Simulation summary

SrPtAs₂ [P2/m] was studied in DFT (r2SCAN), where its platinum 5d occupation number per atom equals 9.0, its occupied Pt 5d band center relative to the Fermi level equals -3.79 eV, its arsenic 4s occupation number per atom equals 1.7, its occupied As 4s band center relative to the Fermi level equals -11.40 eV, its arsenic 4p occupation number per atom equals 3.8 and its occupied As 4p band center relative to the Fermi level equals -3.60 eV.

Within DFT (r2SCAN), Rb2LiSn4 [P-1] is found to have a rubidium 4p occupation number per atom of 6.0, an occupied Rb 4p band center relative to the valence band maximum of -12.44 eV, a tin 5s occupation number per atom of 1.6, an occupied Sn 5s band center relative to the valence band maximum of -6.42 eV, a tin 5p occupation number per atom of 2.8 and an occupied Sn 5p band center relative to the valence band maximum of -1.88 eV.